Relaxed structures from a DFT study of Mn at the coincidence interface of Rh(111) with N-terminated wurtzite AlN(000-1)

They can include metastable forms and reference structures, such as a clean host or a free molecule. Learned potentials proposed many of the starting structures, and made any amorphous part.

A slab (Al36MnN36Rh83, net moment 8.3 μB), relaxed in r2SCAN with the first 30 atoms held:
156
Lattice="8.0621 4.6547 0 -8.0621 4.6547 0 0 0 36.51" pbc="T T F"
N -0.891 1.541 13.892
N -3.589 3.099 13.892
N 1.785 3.099 13.892
N -6.266 4.657 13.892
N -0.891 4.657 13.892
N 4.484 4.657 13.892
N -3.578 6.196 13.892
N 1.796 6.196 13.892
N -0.902 7.754 13.892
Al -2.676 1.566 14.522
Al 2.699 1.566 14.522
Al -0.02 3.099 14.522
Al 5.354 3.098 14.522
Al -2.675 4.632 14.522
Al 2.699 4.632 14.522
Al 0.012 6.221 14.522
Al 2.667 7.753 14.522
Al 0.012 9.287 14.522
Rh -0.451 0.773 16.915
Rh -4.474 3.101 16.915
Rh -1.79 3.099 16.866
Rh 0.9 3.101 16.915
Rh 3.584 3.099 16.866
Rh -5.821 5.422 16.915
Rh -3.138 5.429 16.915
Rh -0.447 5.422 16.915
Rh 2.237 5.428 16.915
Rh 4.928 5.422 16.915
Rh -1.787 7.756 16.915
Rh 0.897 7.754 16.866
N 0.001 3.099 6.497
N -2.686 7.754 6.497
N 2.688 7.754 6.497
N -2.686 4.651 6.665
N 2.688 4.651 6.666
N -5.374 6.202 6.666
N 0.001 6.203 6.665
N 5.376 6.203 6.666
N 0.001 9.305 6.666
Al -0.857 1.613 6.997
Al -3.657 3.099 6.997
Al 1.718 3.099 6.997
Al -6.232 4.586 6.997
Al -0.857 4.586 6.996
Al 4.518 4.586 6.996
Al -3.544 6.267 6.997
Al 1.83 6.267 6.997
Al -0.97 7.754 6.997
N -0.9 1.537 8.941
N -3.571 3.099 8.941
N 1.804 3.099 8.941
N -6.275 4.661 8.941
N -0.9 4.661 8.941
N 4.475 4.661 8.941
N -3.587 6.192 8.941
N 1.787 6.192 8.941
N -0.883 7.754 8.941
Al 0.001 3.099 9.47
Al -2.686 4.65 9.5
Al 2.689 4.65 9.5
Al -5.373 6.203 9.5
Al 0.001 6.203 9.5
Al 5.376 6.203 9.5
Al -2.687 7.754 9.47
Al 2.688 7.754 9.47
Al 0.002 9.305 9.5
N 0 3.099 11.398
N -2.685 4.649 11.414
N 2.689 4.649 11.414
N -5.373 6.203 11.414
N 0.002 6.204 11.414
N 5.377 6.204 11.414
N -2.688 7.754 11.399
N 2.687 7.754 11.399
N 0.002 9.304 11.414
Al -0.892 1.547 11.974
Al -3.586 3.099 11.974
Al 1.788 3.099 11.974
Al -6.267 4.651 11.974
Al -0.893 4.651 11.974
Al 4.482 4.651 11.974
Al -3.58 6.201 11.974
Al 1.795 6.202 11.974
Al -0.899 7.754 11.974
Rh -3.125 2.305 19.094
Rh -0.442 2.341 19.093
Rh 2.25 2.305 19.093
Rh -7.188 4.646 19.092
Rh -4.48 4.649 19.105
Rh -1.813 4.646 19.093
Rh 0.893 4.649 19.105
Rh 3.561 4.647 19.093
Rh 6.269 4.648 19.105
Rh -3.13 6.995 19.093
Rh -0.438 6.961 19.094
Rh 2.245 6.995 19.093
Rh -1.788 1.546 21.278
Rh 0.893 1.546 21.273
Rh -5.83 3.879 21.281
Rh -3.142 3.864 21.278
Rh -0.455 3.879 21.283
Rh 2.233 3.864 21.278
Rh 4.919 3.879 21.281
Rh -4.472 6.198 21.285
Rh -1.794 6.201 21.274
Rh 0.9 6.201 21.278
Rh 3.576 6.199 21.28
Rh -0.454 8.524 21.285
Rh -0.452 0.765 23.471
Rh -4.481 3.098 23.479
Rh -1.794 3.097 23.48
Rh 0.89 3.097 23.479
Rh 3.577 3.098 23.479
Rh -5.831 5.424 23.478
Rh -3.144 5.426 23.471
Rh -0.453 5.422 23.478
Rh 2.239 5.427 23.471
Rh 4.924 5.424 23.478
Rh -1.796 7.747 23.479
Rh 0.892 7.748 23.479
Rh -3.134 2.324 25.687
Rh -0.452 2.319 25.679
Rh 2.228 2.324 25.687
Rh -7.171 4.646 25.685
Rh -4.484 4.649 25.686
Rh -1.796 4.648 25.68
Rh 0.892 4.648 25.679
Rh 3.58 4.649 25.686
Rh 6.267 4.646 25.686
Rh -3.141 6.975 25.685
Rh -0.453 6.968 25.687
Rh 2.237 6.975 25.685
Rh -1.789 1.555 27.863
Rh 0.883 1.556 27.865
Rh -5.827 3.872 27.861
Rh -3.127 3.873 27.863
Mn -0.453 3.872 27.874
Rh 2.221 3.874 27.864
Rh 4.922 3.871 27.861
Rh -4.487 6.201 27.859
Rh -1.791 6.187 27.865
Rh 0.885 6.187 27.863
Rh 3.58 6.2 27.86
Rh -0.452 8.524 27.859
Rh -0.455 0.772 30.007
Rh -4.488 3.095 30.009
Rh -1.794 3.098 30.009
Rh 0.883 3.098 30.01
Rh 3.577 3.095 30.008
Rh -5.828 5.42 30.008
Rh -3.138 5.419 30.007
Rh -0.454 5.415 30.009
Rh 2.228 5.42 30.009
Rh 4.919 5.42 30.009
Rh -1.8 7.751 30.009
Rh 0.89 7.75 30.008

A slab (Al36MnN36Rh83, net moment 5.3 μB), relaxed in r2SCAN with the first 30 atoms held:
156
Lattice="8.0621 4.6547 0 -8.0621 4.6547 0 0 0 36.51" pbc="T T F"
N -0.891 1.541 13.892
N -3.589 3.099 13.892
N 1.785 3.099 13.892
N -6.266 4.657 13.892
N -0.891 4.657 13.892
N 4.484 4.657 13.892
N -3.578 6.196 13.892
N 1.796 6.196 13.892
N -0.902 7.754 13.892
Al -2.676 1.566 14.522
Al 2.699 1.566 14.522
Al -0.02 3.099 14.522
Al 5.354 3.098 14.522
Al -2.675 4.632 14.522
Al 2.699 4.632 14.522
Al 0.012 6.221 14.522
Al 2.667 7.753 14.522
Al 0.012 9.287 14.522
Rh -0.451 0.773 16.915
Rh -4.474 3.101 16.915
Rh -1.79 3.099 16.866
Rh 0.9 3.101 16.915
Rh 3.584 3.099 16.866
Rh -5.821 5.422 16.915
Rh -3.138 5.429 16.915
Rh -0.447 5.422 16.915
Rh 2.237 5.428 16.915
Rh 4.928 5.422 16.915
Rh -1.787 7.756 16.915
Rh 0.897 7.754 16.866
Mn 3.563 3.099 5.204
N 2.748 1.625 6.422
N 5.301 3.099 6.42
N 2.748 4.573 6.422
N -5.355 3.099 6.501
N 0.018 3.099 6.545
N -8.047 4.653 6.625
N 0.015 6.2 6.625
N -2.669 1.548 6.689
N -2.669 4.65 6.689
Al -6.177 4.67 6.888
Al 1.885 6.183 6.889
Al -0.974 7.754 6.944
Al -0.847 1.611 7.017
Al -3.632 3.099 7.008
Al -0.848 4.587 7.017
Al 1.739 3.099 7.056
Al 4.486 4.649 7.095
Al -3.576 6.204 7.095
N -6.269 4.674 8.883
N 1.793 6.179 8.883
N -0.906 7.754 8.891
N -0.899 1.536 8.955
N -3.57 3.099 8.952
N 1.802 3.099 8.971
N 4.483 4.649 8.982
N -0.899 4.662 8.956
N -3.579 6.204 8.982
Al 2.672 7.754 9.422
Al 2.68 1.546 9.507
Al -2.681 1.552 9.516
Al 0.003 3.099 9.482
Al -2.681 4.647 9.516
Al 2.68 4.652 9.507
Al 0.013 6.208 9.468
Al -2.679 7.754 9.522
Al 0.013 9.3 9.468
N -2.685 1.55 11.424
N -0.002 3.099 11.408
N -2.685 4.648 11.424
N 2.688 4.654 11.419
N -5.374 6.199 11.419
N 0.004 6.209 11.395
N -2.681 7.754 11.424
N 2.682 7.754 11.376
N 0.004 9.298 11.395
Al -0.89 1.543 11.971
Al -3.593 3.099 11.969
Al 1.787 3.099 11.973
Al -6.268 4.646 11.969
Al -0.89 4.655 11.971
Al 4.481 4.655 11.98
Al -3.581 6.198 11.98
Al 1.794 6.207 11.969
Al -0.89 7.754 11.979
Rh -3.124 2.305 19.094
Rh -0.442 2.341 19.094
Rh 2.251 2.306 19.091
Rh -7.187 4.647 19.094
Rh -4.48 4.649 19.105
Rh -1.813 4.647 19.094
Rh 0.895 4.649 19.105
Rh 3.562 4.646 19.092
Rh 6.269 4.649 19.105
Rh -3.13 6.996 19.092
Rh -0.437 6.96 19.094
Rh 2.246 6.995 19.094
Rh -1.787 1.545 21.281
Rh 0.89 1.544 21.278
Rh -5.83 3.88 21.281
Rh -3.141 3.866 21.281
Rh -0.454 3.878 21.281
Rh 2.234 3.865 21.279
Rh 4.919 3.879 21.278
Rh -4.473 6.201 21.279
Rh -1.792 6.198 21.278
Rh 0.902 6.2 21.281
Rh 3.58 6.204 21.278
Rh -0.454 8.519 21.281
Rh -0.455 0.767 23.485
Rh -4.482 3.1 23.486
Rh -1.795 3.096 23.476
Rh 0.895 3.094 23.475
Rh 3.58 3.096 23.483
Rh -5.827 5.425 23.474
Rh -3.139 5.426 23.475
Rh -0.449 5.421 23.486
Rh 2.238 5.423 23.475
Rh 4.92 5.422 23.474
Rh -1.796 7.749 23.475
Rh 0.892 7.751 23.476
Rh -3.136 2.318 25.683
Rh -0.45 2.324 25.683
Rh 2.239 2.323 25.684
Rh -7.165 4.647 25.684
Rh -4.483 4.646 25.674
Rh -1.798 4.647 25.684
Rh 0.891 4.648 25.674
Rh 3.581 4.645 25.684
Rh 6.268 4.648 25.674
Rh -3.141 6.976 25.683
Rh -0.453 6.979 25.683
Rh 2.234 6.972 25.683
Rh -1.792 1.538 27.855
Rh 0.903 1.551 27.856
Rh -5.818 3.87 27.856
Rh -3.147 3.87 27.855
Rh -0.448 3.878 27.856
Rh 2.265 3.854 27.895
Rh 4.893 3.854 27.895
Rh -4.484 6.233 27.895
Rh -1.808 6.206 27.857
Rh 0.885 6.193 27.854
Rh 3.579 6.185 27.857
Rh -0.455 8.533 27.855
Rh -0.453 0.768 30.009
Rh -4.485 3.093 30.011
Rh -1.797 3.096 30.015
Rh 0.886 3.096 29.986
Rh -5.829 5.418 29.986
Rh -3.14 5.415 29.986
Rh -0.455 5.423 30.011
Rh 2.228 5.426 29.986
Rh 4.928 5.425 29.986
Rh 0.891 7.749 30.014
Rh -1.792 7.754 29.986

A slab (Al36MnN36Rh83, net moment 4.6 μB), relaxed in r2SCAN with the first 30 atoms held:
156
Lattice="8.0621 4.6547 0 -8.0621 4.6547 0 0 0 36.51" pbc="T T F"
N -0.891 1.541 13.892
N -3.589 3.099 13.892
N 1.785 3.099 13.892
N -6.266 4.657 13.892
N -0.891 4.657 13.892
N 4.484 4.657 13.892
N -3.578 6.196 13.892
N 1.796 6.196 13.892
N -0.902 7.754 13.892
Al -2.676 1.566 14.522
Al 2.699 1.566 14.522
Al -0.02 3.099 14.522
Al 5.354 3.098 14.522
Al -2.675 4.632 14.522
Al 2.699 4.632 14.522
Al 0.012 6.221 14.522
Al 2.667 7.753 14.522
Al 0.012 9.287 14.522
Rh -0.451 0.773 16.915
Rh -4.474 3.101 16.915
Rh -1.79 3.099 16.866
Rh 0.9 3.101 16.915
Rh 3.584 3.099 16.866
Rh -5.821 5.422 16.915
Rh -3.138 5.429 16.915
Rh -0.447 5.422 16.915
Rh 2.237 5.428 16.915
Rh 4.928 5.422 16.915
Rh -1.787 7.756 16.915
Rh 0.897 7.754 16.866
N 0.001 3.099 6.497
N -2.686 7.754 6.497
N 2.689 7.754 6.497
N -2.686 4.651 6.665
N 2.689 4.651 6.665
N -5.373 6.202 6.665
N 0.002 6.202 6.665
N 5.376 6.202 6.665
N 0.001 9.305 6.665
Al -0.857 1.613 6.996
Al -3.657 3.099 6.997
Al 1.718 3.099 6.997
Al -6.232 4.586 6.996
Al -0.857 4.586 6.996
Al 4.518 4.586 6.996
Al -3.544 6.267 6.996
Al 1.831 6.267 6.996
Al -0.97 7.754 6.996
N -0.9 1.537 8.941
N -3.571 3.099 8.941
N 1.804 3.099 8.942
N -6.275 4.661 8.941
N -0.9 4.661 8.941
N 4.474 4.661 8.941
N -3.588 6.192 8.941
N 1.787 6.192 8.941
N -0.883 7.754 8.941
Al 0.001 3.099 9.47
Al -2.686 4.65 9.5
Al 2.689 4.65 9.5
Al -5.373 6.203 9.5
Al 0.001 6.203 9.5
Al 5.376 6.203 9.5
Al -2.687 7.754 9.47
Al 2.688 7.754 9.47
Al 0.001 9.305 9.5
N 0 3.099 11.398
N -2.685 4.649 11.414
N 2.689 4.649 11.414
N -5.373 6.203 11.414
N 0.002 6.204 11.414
N 5.377 6.204 11.414
N -2.688 7.754 11.398
N 2.687 7.754 11.398
N 0.002 9.304 11.414
Al -0.892 1.547 11.974
Al -3.586 3.099 11.974
Al 1.788 3.099 11.974
Al -6.267 4.651 11.974
Al -0.892 4.651 11.974
Al 4.482 4.651 11.974
Al -3.58 6.201 11.974
Al 1.795 6.202 11.974
Al -0.899 7.754 11.974
Rh -3.124 2.305 19.094
Rh -0.441 2.341 19.093
Rh 2.251 2.306 19.092
Rh -7.187 4.647 19.094
Rh -4.48 4.65 19.106
Rh -1.813 4.647 19.094
Rh 0.895 4.648 19.105
Rh 3.562 4.646 19.092
Rh 6.268 4.648 19.106
Rh -3.13 6.996 19.092
Rh -0.437 6.96 19.094
Rh 2.246 6.995 19.093
Rh -1.786 1.546 21.28
Rh 0.892 1.546 21.278
Rh -5.829 3.88 21.28
Rh -3.14 3.866 21.28
Rh -0.454 3.879 21.28
Rh 2.235 3.866 21.281
Rh 4.92 3.879 21.281
Rh -4.473 6.202 21.281
Rh -1.792 6.2 21.278
Rh 0.902 6.2 21.28
Rh 3.581 6.203 21.278
Rh -0.453 8.521 21.28
Rh -0.452 0.769 23.482
Rh -4.481 3.099 23.482
Rh -1.794 3.097 23.476
Rh 0.895 3.095 23.476
Rh 3.581 3.097 23.486
Rh -5.827 5.426 23.476
Rh -3.137 5.427 23.476
Rh -0.449 5.423 23.482
Rh 2.239 5.425 23.476
Rh 4.921 5.424 23.476
Rh -1.795 7.75 23.476
Rh 0.893 7.752 23.476
Rh -3.135 2.318 25.682
Rh -0.447 2.326 25.682
Rh 2.238 2.323 25.689
Rh -7.163 4.649 25.683
Rh -4.481 4.642 25.668
Rh -1.798 4.649 25.683
Rh 3.582 4.648 25.689
Rh 0.887 4.653 25.668
Rh 6.274 4.653 25.668
Rh -3.138 6.976 25.689
Rh -0.453 6.981 25.682
Rh 2.235 6.972 25.682
Rh -1.791 1.541 27.859
Rh 0.898 1.548 27.867
Rh -5.819 3.872 27.859
Rh -3.143 3.872 27.859
Rh -0.448 3.878 27.859
Rh 2.248 3.867 27.879
Rh 4.913 3.866 27.879
Rh -4.482 6.213 27.879
Rh -1.798 6.203 27.867
Rh 0.889 6.197 27.858
Rh 3.581 6.196 27.867
Rh -0.452 8.533 27.859
Rh -0.459 0.765 30.018
Rh -4.484 3.102 30.018
Rh -1.796 3.096 30.023
Rh 0.881 3.087 30.015
Rh -5.84 5.42 30.014
Rh -3.127 5.418 30.014
Rh -0.447 5.42 30.017
Rh 2.237 5.437 30.014
Rh 4.92 5.436 30.015
Rh -1.787 7.743 30.015
Rh 0.891 7.751 30.023
Mn 3.578 3.096 30.163

A slab (Al36MnN36Rh84, net moment 12.1 μB), relaxed in r2SCAN with the first 30 atoms held:
157
Lattice="8.0621 4.6547 0 -8.0621 4.6547 0 0 0 36.51" pbc="T T F"
N -0.891 1.541 13.892
N -3.589 3.099 13.892
N 1.785 3.099 13.892
N -6.266 4.657 13.892
N -0.891 4.657 13.892
N 4.484 4.657 13.892
N -3.578 6.196 13.892
N 1.796 6.196 13.892
N -0.902 7.754 13.892
Al -2.676 1.566 14.522
Al 2.699 1.566 14.522
Al -0.02 3.099 14.522
Al 5.354 3.098 14.522
Al -2.675 4.632 14.522
Al 2.699 4.632 14.522
Al 0.012 6.221 14.522
Al 2.667 7.753 14.522
Al 0.012 9.287 14.522
Rh -0.451 0.773 16.915
Rh -4.474 3.101 16.915
Rh -1.79 3.099 16.866
Rh 0.9 3.101 16.915
Rh 3.584 3.099 16.866
Rh -5.821 5.422 16.915
Rh -3.138 5.429 16.915
Rh -0.447 5.422 16.915
Rh 2.237 5.428 16.915
Rh 4.928 5.422 16.915
Rh -1.787 7.756 16.915
Rh 0.897 7.754 16.866
Mn -1.776 6.177 5.193
N -2.65 4.739 6.42
N -0.094 6.215 6.42
N -2.649 7.688 6.415
N -5.382 3.114 6.497
N -0.007 3.113 6.543
N -2.689 1.559 6.622
N 2.68 4.659 6.622
N -0.006 0.01 6.697
N 2.68 1.561 6.696
Al -3.612 3.188 6.888
Al 4.521 4.58 6.943
Al 1.731 6.272 6.888
Al -0.863 1.622 7.017
Al 1.712 3.108 7.017
Al -6.242 4.603 7.009
Al -0.868 4.604 7.054
Al -3.579 6.207 7.093
Al -0.901 7.753 7.093
N -3.562 3.11 8.882
N 4.485 4.642 8.891
N 1.773 6.189 8.883
N -0.902 1.537 8.955
N 1.805 3.1 8.955
N -6.275 4.661 8.953
N -0.899 4.659 8.969
N -3.581 6.205 8.982
N -0.898 7.754 8.982
Al 2.697 7.739 9.422
Al 0.002 0.001 9.516
Al 2.684 1.55 9.516
Al 0 3.101 9.481
Al 5.372 3.105 9.521
Al -2.682 4.64 9.506
Al 2.688 4.663 9.469
Al 0.008 6.194 9.506
Al 5.366 6.209 9.469
N 0.001 3.097 11.407
N 5.371 3.105 11.423
N -2.688 4.646 11.419
N 2.693 4.654 11.396
N -5.374 6.203 11.424
N 0.006 6.204 11.419
N 5.37 6.203 11.396
N 2.69 7.749 11.376
N 0.002 9.305 11.424
Al -0.897 1.547 11.971
Al -3.591 3.096 11.969
Al 1.79 3.103 11.971
Al -6.264 4.645 11.97
Al -0.892 4.65 11.973
Al 4.478 4.659 11.98
Al -3.582 6.198 11.98
Al 1.8 6.204 11.969
Al -0.895 7.754 11.98
Rh -3.124 2.305 19.093
Rh -0.442 2.34 19.093
Rh 2.25 2.305 19.093
Rh -7.188 4.647 19.093
Rh -4.48 4.649 19.105
Rh -1.813 4.647 19.093
Rh 0.894 4.649 19.105
Rh 3.562 4.646 19.093
Rh 6.269 4.649 19.105
Rh -3.129 6.995 19.093
Rh -0.437 6.96 19.093
Rh 2.245 6.995 19.093
Rh -1.786 1.546 21.281
Rh 0.893 1.546 21.276
Rh -5.83 3.879 21.281
Rh -3.141 3.865 21.281
Rh -0.455 3.879 21.281
Rh 2.234 3.865 21.281
Rh 4.92 3.879 21.281
Rh -4.474 6.2 21.281
Rh -1.795 6.2 21.276
Rh 0.901 6.2 21.281
Rh 3.58 6.2 21.276
Rh -0.454 8.52 21.281
Rh -0.451 0.77 23.478
Rh -4.482 3.096 23.478
Rh -1.795 3.096 23.478
Rh 0.893 3.096 23.478
Rh 3.58 3.096 23.478
Rh -5.827 5.424 23.477
Rh -3.138 5.425 23.478
Rh -0.452 5.424 23.477
Rh 2.236 5.425 23.478
Rh 4.922 5.424 23.478
Rh -1.794 7.751 23.478
Rh 0.893 7.751 23.478
Rh -3.139 2.321 25.683
Rh -0.451 2.32 25.682
Rh 2.236 2.321 25.683
Rh -7.169 4.648 25.683
Rh -4.482 4.648 25.683
Rh -1.794 4.648 25.683
Rh 0.893 4.648 25.683
Rh 3.581 4.648 25.683
Rh 6.267 4.648 25.683
Rh -3.138 6.975 25.682
Rh -0.451 6.976 25.683
Rh 2.236 6.975 25.682
Rh -1.795 1.545 27.862
Rh 0.893 1.545 27.862
Rh -5.826 3.872 27.862
Rh -3.138 3.873 27.862
Rh -0.451 3.872 27.862
Rh 2.236 3.873 27.862
Rh 4.924 3.872 27.862
Rh -4.483 6.2 27.862
Rh -1.795 6.199 27.862
Rh 0.892 6.2 27.862
Rh 3.58 6.2 27.862
Rh -0.451 8.527 27.862
Rh -0.454 0.767 30.015
Rh -4.485 3.095 30.015
Rh -1.798 3.095 30.015
Rh 0.89 3.095 30.015
Rh 3.577 3.095 30.015
Rh -5.829 5.422 30.015
Rh -3.141 5.422 30.015
Rh -0.454 5.422 30.015
Rh 2.234 5.422 30.015
Rh 4.921 5.422 30.015
Rh -1.798 7.75 30.015
Rh 0.89 7.749 30.015

A slab (Al36MnN36Rh83, net moment 7.3 μB), relaxed in r2SCAN with the first 30 atoms held:
156
Lattice="8.0621 4.6547 0 -8.0621 4.6547 0 0 0 36.51" pbc="T T F"
N -0.891 1.541 13.892
N -3.589 3.099 13.892
N 1.785 3.099 13.892
N -6.266 4.657 13.892
N -0.891 4.657 13.892
N 4.484 4.657 13.892
N -3.578 6.196 13.892
N 1.796 6.196 13.892
N -0.902 7.754 13.892
Al -2.676 1.566 14.522
Al 2.699 1.566 14.522
Al -0.02 3.099 14.522
Al 5.354 3.098 14.522
Al -2.675 4.632 14.522
Al 2.699 4.632 14.522
Al 0.012 6.221 14.522
Al 2.667 7.753 14.522
Al 0.012 9.287 14.522
Rh -0.451 0.773 16.915
Rh -4.474 3.101 16.915
Rh -1.79 3.099 16.866
Rh 0.9 3.101 16.915
Rh 3.584 3.099 16.866
Rh -5.821 5.422 16.915
Rh -3.138 5.429 16.915
Rh -0.447 5.422 16.915
Rh 2.237 5.428 16.915
Rh 4.928 5.422 16.915
Rh -1.787 7.756 16.915
Rh 0.897 7.754 16.866
N 0.001 3.099 6.497
N -2.686 7.754 6.497
N 2.689 7.754 6.497
N -2.686 4.651 6.665
N 2.689 4.651 6.665
N -5.373 6.202 6.665
N 0.002 6.202 6.665
N 5.376 6.202 6.665
N 0.001 9.305 6.665
Al -0.857 1.613 6.996
Al -3.657 3.099 6.997
Al 1.718 3.099 6.997
Al -6.232 4.586 6.996
Al -0.857 4.586 6.996
Al 4.518 4.586 6.996
Al -3.544 6.267 6.996
Al 1.831 6.267 6.996
Al -0.97 7.754 6.996
N -0.9 1.537 8.941
N -3.571 3.099 8.941
N 1.804 3.099 8.942
N -6.275 4.661 8.941
N -0.9 4.661 8.941
N 4.474 4.661 8.941
N -3.588 6.192 8.941
N 1.787 6.192 8.941
N -0.883 7.754 8.941
Al 0.001 3.099 9.47
Al -2.686 4.65 9.5
Al 2.689 4.65 9.5
Al -5.373 6.203 9.5
Al 0.001 6.203 9.5
Al 5.376 6.203 9.5
Al -2.687 7.754 9.47
Al 2.688 7.754 9.47
Al 0.001 9.305 9.5
N 0 3.099 11.398
N -2.685 4.649 11.414
N 2.689 4.649 11.414
N -5.373 6.203 11.414
N 0.002 6.204 11.414
N 5.377 6.204 11.414
N -2.688 7.754 11.398
N 2.687 7.754 11.398
N 0.002 9.304 11.414
Al -0.892 1.547 11.974
Al -3.586 3.099 11.974
Al 1.788 3.099 11.974
Al -6.267 4.651 11.974
Al -0.892 4.651 11.974
Al 4.482 4.651 11.974
Al -3.58 6.201 11.974
Al 1.795 6.202 11.974
Al -0.899 7.754 11.974
Rh -3.124 2.305 19.094
Rh -0.441 2.341 19.093
Rh 2.251 2.306 19.092
Rh -7.187 4.647 19.094
Rh -4.48 4.65 19.106
Rh -1.813 4.647 19.094
Rh 0.895 4.648 19.105
Rh 3.562 4.646 19.092
Rh 6.268 4.648 19.106
Rh -3.13 6.996 19.092
Rh -0.437 6.96 19.094
Rh 2.246 6.995 19.093
Rh -1.786 1.546 21.28
Rh 0.892 1.546 21.278
Rh -5.829 3.88 21.28
Rh -3.14 3.866 21.28
Rh -0.454 3.879 21.28
Rh 2.235 3.866 21.281
Rh 4.92 3.879 21.281
Rh -4.473 6.202 21.281
Rh -1.792 6.2 21.278
Rh 0.902 6.2 21.28
Rh 3.581 6.203 21.278
Rh -0.453 8.521 21.28
Rh -0.452 0.769 23.482
Rh -4.481 3.099 23.482
Rh -1.794 3.097 23.476
Rh 0.895 3.095 23.476
Rh 3.581 3.097 23.486
Rh -5.827 5.426 23.476
Rh -3.137 5.427 23.476
Rh -0.449 5.423 23.482
Rh 2.239 5.425 23.476
Rh 4.921 5.424 23.476
Rh -1.795 7.75 23.476
Rh 0.893 7.752 23.476
Rh -3.135 2.318 25.682
Rh -0.447 2.326 25.682
Rh 2.238 2.323 25.689
Rh -7.163 4.649 25.683
Rh -4.481 4.642 25.668
Rh -1.798 4.649 25.683
Rh 3.582 4.648 25.689
Rh 0.887 4.653 25.668
Rh 6.274 4.653 25.668
Rh -3.138 6.976 25.689
Rh -0.453 6.981 25.682
Rh 2.235 6.972 25.682
Rh -1.791 1.541 27.859
Rh 0.898 1.548 27.867
Rh -5.819 3.872 27.859
Rh -3.143 3.872 27.859
Rh -0.448 3.878 27.859
Rh 2.248 3.867 27.879
Rh 4.913 3.866 27.879
Rh -4.482 6.213 27.879
Rh -1.798 6.203 27.867
Rh 0.889 6.197 27.858
Rh 3.581 6.196 27.867
Rh -0.452 8.533 27.859
Rh -0.459 0.765 30.018
Rh -4.484 3.102 30.018
Rh -1.796 3.096 30.023
Rh 0.881 3.087 30.015
Rh -5.84 5.42 30.014
Rh -3.127 5.418 30.014
Rh -0.447 5.42 30.017
Rh 2.237 5.437 30.014
Rh 4.92 5.436 30.015
Rh -1.787 7.743 30.015
Rh 0.891 7.751 30.023
Mn 3.578 3.096 30.163
